Formula & Case & Theory & Remark & E_seg vs. substitutional solute in bulk Cu (E_seg < 0: segregation favored) [eV] \\
\hline
Se at the Σ5 (310)[001] symmetric tilt grain boundary in fcc Cu & substituting on the most compressed Cu site, one solute atom per 0.81 nm² & r2SCAN meta-GGA & this method missed its lab check & -0.77 \\